| Crystal | Symmetry | Case | experimental value | Method | Remark | Result |
|---|---|---|---|---|---|---|
| CdHg2Te5Zn2 | C2 | (100) face, 20.0-Å-thick slab | - | HSE06 | - | surface energy 0.40 J/m² |
| W2MoVS8 | Imm2 | P substituting for S (site 3 of 4), 1 in 16 | - | MACE-MPA-0 (machine-learned potential) | doubtful: it includes the strain energy of another functional's geometry | substitution energy 1.42 eV |
| Al3Mn2Si2 | Cm | - | - | HSE06 | - | magnetic moment 0.12 μB per atom |
| GaIn7Se5Te3 | P3m1 | neutral vacant In site (Vac_In) (site 2 of 7), 48-atom host supercell, chemical potentials taken from the elemental phases | - | r²SCAN+D3(BJ) | - | formation energy 2.15 eV |
| CIn5N4 | I4/m | - | - | PET-OMAD-S (machine-learned potential) | - | formation energy 0.44 eV per atom |
| Ba2Nb4O15Sr3 | P3m1 | - | - | r2SCAN | - | hole mass (harmonic mean over directions) 1.488 m_e |
| CsSbSn | C2/m | (110) face, 8.4-Å-thick slab | - | vdW-DF3-opt1 | - | electron affinity 3.33 eV |
| tetragonal perovskite O3PbTi | - | - | bulk modulus 88 GPa (tetragonal perovskite, single crystal, Brillouin light scattering) | r2SCAN | - | bulk modulus 70 GPa |
| BCa2Ir | R3m | C substitutional on B (C_B), substituted fraction x = 1/13 | - | r²SCAN+SOC | doubtful: it includes the strain energy of another functional's geometry | substitution energy 1.66 eV |
| Rb2TeCl6 | I4/m | (101) surface, 11.8 Å film | - | HSE06 | - | surface energy 0.05 J/m² |
| Ca2MnI6 | R-3 | sheet, 2 layers | - | HSE06 | - | magnetic moment 0.56 μB per atom |
| Al3FeMnPt | I4/mmm | - | - | PET-OMat-S (machine-learned potential) | - | shear modulus (Hill average) 50.67 GPa; Young's modulus (Hill average) 137.9 GPa; highest zone-centre vibration of the computed cell 363.9 cm⁻¹; energy of mixing from Fe2PtAl3 and Mn2PtAl3 in the P4/mmm structure 17.03 meV/atom; Poisson's ratio (Hill average) 0.361; longitudinal speed of sound in a polycrystal 5.306 km/s |
| Ag3In3Mg | - | slab model of the (0001) surface, thickness: approx. 11 Å, indexing: ordered cell, substitution: Tl for outermost In | - | HSE12+SOC | doubtful | work function 3.98 eV |
| In4Ga2As5Sb | P1 | - | - | r2SCAN | - | lattice constant a 4.262 Å; lattice constant b 7.414 Å; lattice constant c 11.31 Å |
| Hf2TiNbN4 | I-4m2 | - | - | PBEsol | - | formation energy -1.70 eV per atom |
| Pb3Se2SnTe2 | P4mm | Sb substitutional on Sn (Sb_Sn), substituted fraction x = 1/4 | - | rVV10 | doubtful | substitution energy 0.90 eV |